elementary step SiHCl3* → SiHCl2* + Cl* on the Cl-precovered (9.0 per nm²) Si-terminated CoSi2(111) surface, cell cross-section 1.12 nm^2
functional: optB88-vdW//rev-vdW-DF2
remark: not checked against measurements; the surface itself rearranges; the layer rearranges into a higher form than its reference, and a lower one may exist; may include a further rebuilding of the surface
reaction energy with each species adsorbed separately: 1.75 eV